Compound & Symmetry & System & Theory & Remark & Result \\
\hline
B2 NiMn & - & substitutional Bi on the Ni site (Bi$_\text{Ni}$), doped with 12.5% bismuth & PBEsol & doubtful & N(E) within ~0.4 eV of E$_{F}$ 0.961 states/eV per atom; spin polarization ratio near the Fermi energy -6.55 %; total spin moment m$_{s}$ of the cell 23.12 μ_B; max. atomic spin moment m$_{s}$ 3.249 μ_B \\
orthorhombic Sc$_{5}$Pd$_{4}$Si$_{6}$ & Immm & substitutional Ag on the Pd site (Ag$_\text{Pd}$), doped with 25% silver & r2SCAN & doubtful: the average over energy may be far from the value at the Fermi level itself, and can even change the other way & N(E) within ~0.4 eV of E$_{F}$ 0.327 states/eV per atom \\
cubic TaW$_{2}$Mo & Fm-3m & neutral vacant Ta site (Va$_\text{Ta}$), simulation box of 32 atoms & AM05 & - & N(E) within ~0.4 eV of E$_{F}$ 0.593 states/eV per atom \\
AgGa2Se4 & P-42m & - & LDA & - & N(E) within ~0.4 eV of E$_{F}$ 0.426 states/eV per atom \\
tetragonal Fe$_{2}$ZnAl & P4/mmm & - & PBEsol & - & N(E) within ~0.4 eV of E$_{F}$ 0.736 states/eV per atom; spin polarization ratio near the Fermi energy -55.74 %; max. atomic spin moment m$_{s}$ 2.080 μ_B \\
hexagonal Sc$_{2}$Ni$_{3}$Zn & P6$_{3}$/mmc & - & HSE06 & - & N(E) within ~0.4 eV of E$_{F}$ 0.461 states/eV per atom \\
monoclinic In$_{4}$Al$_{2}$N$_{5}$As & Cm & neutral vacant N site (Va$_\text{N}$) (next to 4 In), simulation box of 36 atoms & r2SCAN & - & N(E) within ~0.4 eV of E$_{F}$ 0.151 states/eV per atom \\
SrCu & Pnma & - & LDA & - & N(E) within ~0.4 eV of E$_{F}$ 0.548 states/eV per atom \\
tetragonal Ti$_{2}$Co$_{3}$Al$_{3}$ & P4mm & neutral vacant Co site (Va$_\text{Co}$) (next to 2 Al, 6 Co and 4 Ti), simulation box of 32 atoms & LDA & - & N(E) within ~0.4 eV of E$_{F}$ 0.697 states/eV per atom \\
monoclinic LiMgLa$_{2}$Au$_{4}$Zn$_{4}$ & C2/m & - & r2SCAN & - & N(E) within ~0.4 eV of E$_{F}$ 0.530 states/eV per atom; Voigt–Reuss–Hill shear modulus 13.92 GPa; E$_{VRH}$ 39.48 GPa; ΔE$_{mix}$ vs. P-3m1 MgLaAu$_{2}$Zn$_{2}$ and P-3m1 LiLaAu$_{2}$Zn$_{2}$ 1.823 meV per atom; Poisson's ratio from the Hill-averaged bulk and shear moduli 0.418; polycrystalline P-wave velocity 3.261 km/s \\
rhombohedral Mn$_{3}$Cr$_{2}$Fe$_{3}$Co$_{3}$Si$_{5}$ & R3m & - & r2SCAN & doubtful & N(E) within ~0.4 eV of E$_{F}$ 0.399 states/eV per atom; spin polarization ratio near the Fermi energy 74.54 %; max. atomic spin moment m$_{s}$ 2.937 μ_B; ΔE$_{mix}$ vs. R3m Mn$_{3}$Cr$_{5}$Fe$_{3}$Si$_{5}$ and R3m Mn$_{3}$Fe$_{3}$Co$_{5}$Si$_{5}$ 7.859 meV per atom \\
tetragonal Sr$_{2}$Pd$_{4}$CuGa$_{3}$ & P-4m2 & substitutional Zn on the Pd site (Zn$_\text{Pd}$) (site 1 of 3), doped with 12.5% zinc & r2SCAN & - & N(E) within ~0.4 eV of E$_{F}$ 0.433 states/eV per atom \\
tetragonal Mg$_{4}$RhNi & I422 & neutral O interstitial (O$_\text{i}$), simulation box of 24 atoms & MN15-L & - & N(E) within ~0.4 eV of E$_{F}$ 0.388 states/eV per atom \\
triclinic Y$_{6}$P$_{3}$TeSe$_{2}$ & P-1 & substitutional Br on the Se site (Br$_\text{Se}$), 1-in-6 replacement & r2SCAN & - & N(E) within ~0.4 eV of E$_{F}$ 0.336 states/eV per atom \\
tetragonal CaLaBi$_{6}$ & P4/mmm & neutral vacant Bi site (Va$_\text{Bi}$) (next to 8 Bi and 4 La), simulation box of 32 atoms & r²SCAN+D3(BJ) & - & N(E) within ~0.4 eV of E$_{F}$ 0.552 states/eV per atom \\
tetragonal Mg$_{2}$LaPt$_{2}$ & I4/mmm & substitutional Co on the Pt site (Co$_\text{Pt}$), 1-in-10 replacement & r²SCAN+rVV10 & - & N(E) within ~0.4 eV of E$_{F}$ 0.491 states/eV per atom \\
orthorhombic Pd$_{2}$Ge$_{3}$ & Pnma & - & PBEsol & - & N(E) within ~0.4 eV of E$_{F}$ 0.243 states/eV per atom \\
cubic WMo$_{2}$Al & Fm-3m & - & r2SCAN & - & N(E) within ~0.4 eV of E$_{F}$ 0.816 states/eV per atom \\
Ba3Ru2ZnO9 & P-3m1 & neutral O vacancy (next to 2 Ru), 30-atom cell & r2SCAN & doubtful: the average over energy may be far from the value at the Fermi level itself, and can even change the other way & N(E) within ~0.4 eV of E$_{F}$ 0.639 states/eV per atom \\
rhombohedral Hf$_{2}$Al$_{2}$Si$_{2}$C$_{5}$ & R3m & substitutional Pb on the Al site (Pb$_\text{Al}$) (3-fold site), 1-in-8 replacement & mBEEF & - & N(E) within ~0.4 eV of E$_{F}$ 0.206 states/eV per atom \\
D022 NbPd$_{3}$ & - & substitutional Sc on the Pd site (Sc$_\text{Pd}$) (site 1 of 2), 1-in-27 replacement & optPBE-vdW & - & N(E) within ~0.4 eV of E$_{F}$ 0.581 states/eV per atom \\
monoclinic ordered HfSnS$_{2.5}$Te$_{1.5}$ & Cm & - & HSE06 & - & N(E) within ~0.4 eV of E$_{F}$ 0.136 states/eV per atom \\
orthorhombic Mn$_{2}$FePdNi$_{8}$ & Amm2 & neutral H interstitial (H$_\text{i}$), simulation box of 24 atoms & r2SCAN & - & N(E) within ~0.4 eV of E$_{F}$ 0.502 states/eV per atom; spin polarization ratio near the Fermi energy -39.56 %; total spin moment m$_{s}$ of the cell 32.83 μ_B; max. atomic spin moment m$_{s}$ 3.761 μ_B \\
hexagonal LaRh$_{6}$Ge$_{4}$ & P-6m2 & substitutional Si on the Ge site (Si$_\text{Ge}$) (9-fold site), doped with 25% silicon & PBEsol+SOC & - & N(E) within ~0.4 eV of E$_{F}$ 0.392 states/eV per atom \\
trigonal CrHfCN & P3m1 & neutral vacant Cr site (Va$_\text{Cr}$) (site 3 of 3), simulation box of 48 atoms & MS-PBEl & - & N(E) within ~0.4 eV of E$_{F}$ 0.237 states/eV per atom; spin polarization ratio near the Fermi energy 62.88 %; total spin moment m$_{s}$ of the cell 27.45 μ_B; max. atomic spin moment m$_{s}$ 2.743 μ_B \\
D019 Mn$_{3}$Ge & - & - & r2SCAN & doubtful & N(E) within ~0.4 eV of E$_{F}$ 0.706 states/eV per atom \\
trigonal Sc$_{6}$PtTe$_{2}$ & P31m & neutral Sc self-interstitial (Sc$_\text{i}$), simulation box of 27 atoms & r2SCAN & - & N(E) within ~0.4 eV of E$_{F}$ 0.891 states/eV per atom \\
Ti6CSb & R-3 & Pb substituting for Sb, 1 in 4 & SG4 & - & N(E) within ~0.4 eV of E$_{F}$ 0.864 states/eV per atom \\
Ba8Au2AgP & P2/m & neutral Au vacancy, 24-atom cell & r2SCAN & - & N(E) within ~0.4 eV of E$_{F}$ 0.930 states/eV per atom \\
trigonal Sc$_{3}$NiAu$_{2}$ & P-3m1 & - & BLYP & - & N(E) within ~0.4 eV of E$_{F}$ 0.840 states/eV per atom \\
triclinic LaPdAl$_{11}$ & P-1 & - & LDA & - & N(E) within ~0.4 eV of E$_{F}$ 0.434 states/eV per atom \\
cubic PuAl$_{3}$ & Pm-3m & neutral Pu on the Al site (Pu$_\text{Al}$), simulation box of 32 atoms & mTASK & not the ground state & N(E) within ~0.4 eV of E$_{F}$ 1.095 states/eV per atom; spin polarization ratio near the Fermi energy 68.91 %; total spin moment m$_{s}$ of the cell 51.83 μ_B; max. atomic spin moment m$_{s}$ 5.856 μ_B \\